First-principles data

CoNiMg6O8 (P4/mmm) | r²SCAN+U | 3d orbital population per Ni atom (occupied states) 8.2 | normalized first moment of the occupied Ni 3d projected density of states about the VBM -3.06 eV | 3d orbital population per Co atom (occupied states) 7.2 | normalized first moment of the occupied Co 3d projected density of states about the VBM -2.48 eV | 2p orbital population per O atom (occupied states) 5.5 | normalized first moment of the occupied O 2p projected density of states about the VBM -3.01 eV
Ba3B10O17Br2 (C2/c) | r²SCAN | 5p orbital population per Ba atom (occupied states) 6.0 | normalized first moment of the occupied Ba 5p projected density of states about the VBM -11.40 eV | 2p orbital population per B atom (occupied states) 1.1 | normalized first moment of the occupied B 2p projected density of states about the VBM -6.48 eV | 2p orbital population per O atom (occupied states) 5.0 | normalized first moment of the occupied O 2p projected density of states about the VBM -4.45 eV
AgLiBr2 (P3m1) | r²SCAN+rVV10 | 4d orbital population per Ag atom (occupied states) 9.9 | normalized first moment of the occupied Ag 4d projected density of states about the VBM -2.15 eV | 4p orbital population per Br atom (occupied states) 5.6 | normalized first moment of the occupied Br 4p projected density of states about the VBM -2.59 eV
Sr5La3Mn4W4O24 (P1) | r²SCAN+U | 5d orbital population per W atom (occupied states) 3.2 | normalized first moment of the occupied W 5d projected density of states about the VBM -5.65 eV | 2p orbital population per O atom (occupied states) 5.0 | normalized first moment of the occupied O 2p projected density of states about the VBM -4.38 eV
RuTa (Cmmm) | r²SCAN | 5d orbital population per Ta atom (occupied states) 3.8 | normalized first moment of the occupied Ta 5d projected density of states about E_F -3.27 eV | 4d orbital population per Ru atom (occupied states) 7.3 | normalized first moment of the occupied Ru 4d projected density of states about E_F -3.24 eV
C21H16FN (P-1) | r²SCAN+rVV10 | 2p orbital population per F atom (occupied states) 5.3 | normalized first moment of the occupied F 2p projected density of states about the VBM -6.70 eV
Sn2Ga2In (I4/mmm) | r²SCAN | 5s orbital population per In atom (occupied states) 1.7 | normalized first moment of the occupied In 5s projected density of states about E_F -4.04 eV | 5p orbital population per In atom (occupied states) 1.1 | normalized first moment of the occupied In 5p projected density of states about E_F -3.69 eV | 4s orbital population per Ga atom (occupied states) 1.2 | normalized first moment of the occupied Ga 4s projected density of states about E_F -6.43 eV
TlPuAs2O8 (C2/m) | r²SCAN+U | 6s orbital population per Tl atom (occupied states) 1.9 | normalized first moment of the occupied Tl 6s projected density of states about the VBM -1.84 eV | 6p orbital population per Tl atom (occupied states) 0.4 | normalized first moment of the occupied Tl 6p projected density of states about the VBM -2.31 eV | 6d orbital population per Pu atom (occupied states) 1.5 | normalized first moment of the occupied Pu 6d projected density of states about the VBM -3.89 eV
TcEu3O6 (R-3) | r²SCAN | 5d orbital population per Eu atom (occupied states) 1.1 | normalized first moment of the occupied Eu 5d projected density of states about E_F -4.32 eV | 4f orbital population per Eu atom (occupied states) 6.5 | normalized first moment of the occupied Eu 4f projected density of states about E_F -0.91 eV | 4d orbital population per Tc atom (occupied states) 4.7 | normalized first moment of the occupied Tc 4d projected density of states about E_F -4.06 eV
SnNpLi2Br8 (P-1) | r²SCAN+U | 4p orbital population per Br atom (occupied states) 5.4 | normalized first moment of the occupied Br 4p projected density of states about the VBM -2.17 eV
Ir7Tm4Ge6 (Im-3m) | r²SCAN | 4p orbital population per Ge atom (occupied states) 2.9 | normalized first moment of the occupied Ge 4p projected density of states about E_F -3.88 eV
CrLaO4Br (C2/m) | r²SCAN | 4p orbital population per Br atom (occupied states) 5.4 | normalized first moment of the occupied Br 4p projected density of states about the VBM -1.28 eV | 2p orbital population per O atom (occupied states) 4.6 | normalized first moment of the occupied O 2p projected density of states about the VBM -3.84 eV
HgAgCl4 (P21/c) | r²SCAN+rVV10 | 4d orbital population per Ag atom (occupied states) 9.5 | normalized first moment of the occupied Ag 4d projected density of states about the VBM -3.18 eV | 5d orbital population per Hg atom (occupied states) 9.9 | normalized first moment of the occupied Hg 5d projected density of states about the VBM -5.56 eV | 3p orbital population per Cl atom (occupied states) 5.5 | normalized first moment of the occupied Cl 3p projected density of states about the VBM -2.19 eV
C19H14Cl3N2ORh (P-1) | r²SCAN+rVV10 | 2p orbital population per N atom (occupied states) 3.5 | normalized first moment of the occupied N 2p projected density of states about the VBM -4.51 eV | 1s orbital population per H atom (occupied states) 0.7 | normalized first moment of the occupied H 1s projected density of states about the VBM -5.99 eV | 4d orbital population per Rh atom (occupied states) 7.9 | normalized first moment of the occupied Rh 4d projected density of states about the VBM -1.64 eV
CrZrGe (Pnma) | r²SCAN | 4p orbital population per Ge atom (occupied states) 3.2 | normalized first moment of the occupied Ge 4p projected density of states about E_F -3.05 eV
Mn3PtTe8 (R-3m) | r²SCAN+rVV10 | 5p orbital population per Te atom (occupied states) 4.3 | normalized first moment of the occupied Te 5p projected density of states about E_F -2.99 eV
Ga2Cu4Hf3 (C2/m) | r²SCAN | 5d orbital population per Hf atom (occupied states) 3.1 | normalized first moment of the occupied Hf 5d projected density of states about E_F -2.40 eV | 3d orbital population per Cu atom (occupied states) 9.6 | normalized first moment of the occupied Cu 3d projected density of states about E_F -3.43 eV | 4s orbital population per Ga atom (occupied states) 1.2 | normalized first moment of the occupied Ga 4s projected density of states about E_F -7.07 eV
Ba2As2O7 (P-1) | r²SCAN | 2p orbital population per O atom (occupied states) 5.1 | normalized first moment of the occupied O 2p projected density of states about the VBM -1.84 eV
CuFeZr2 (P4/mmm) | r²SCAN | 4d orbital population per Zr atom (occupied states) 3.2 | normalized first moment of the occupied Zr 4d projected density of states about E_F -2.10 eV | 3d orbital population per Fe atom (occupied states) 6.8 | normalized first moment of the occupied Fe 3d projected density of states about E_F -1.86 eV | 3d orbital population per Cu atom (occupied states) 9.6 | normalized first moment of the occupied Cu 3d projected density of states about E_F -3.40 eV
Ba6La2Al4O15 (P2/c) | r²SCAN | 3p orbital population per Al atom (occupied states) 0.8 | normalized first moment of the occupied Al 3p projected density of states about the VBM -2.32 eV | 2p orbital population per O atom (occupied states) 5.2 | normalized first moment of the occupied O 2p projected density of states about the VBM -1.34 eV
GdAl3C3 (P63/mmc) | r²SCAN | 5d orbital population per Gd atom (occupied states) 2.0 | 4f orbital population per Gd atom (occupied states) 7.1 | normalized first moment of the occupied Gd 4f projected density of states about E_F -4.22 eV | 3p orbital population per Al atom (occupied states) 1.5 | 2p orbital population per C atom (occupied states) 3.7 | normalized first moment of the occupied C 2p projected density of states about E_F -2.87 eV
ZnTi4N3 (P63/mmc) | r²SCAN | 3d orbital population per Zn atom (occupied states) 9.9 | normalized first moment of the occupied Zn 3d projected density of states about E_F -6.88 eV | 3d orbital population per Ti atom (occupied states) 2.6 | normalized first moment of the occupied Ti 3d projected density of states about E_F -3.06 eV | 2p orbital population per N atom (occupied states) 4.2 | normalized first moment of the occupied N 2p projected density of states about E_F -5.50 eV
SnInIBr4 (C2/m) | r²SCAN+rVV10 | 5p orbital population per I atom (occupied states) 5.2 | normalized first moment of the occupied I 5p projected density of states about the VBM -1.30 eV | 4p orbital population per Br atom (occupied states) 5.3 | normalized first moment of the occupied Br 4p projected density of states about the VBM -2.10 eV
SnHfLa (P4/nmm) | r²SCAN | 5d orbital population per La atom (occupied states) 2.2 | normalized first moment of the occupied La 5d projected density of states about E_F -1.48 eV | 4f orbital population per La atom (occupied states) 0.1 | normalized first moment of the occupied La 4f projected density of states about E_F -1.16 eV | 5d orbital population per Hf atom (occupied states) 2.9 | normalized first moment of the occupied Hf 5d projected density of states about E_F -1.44 eV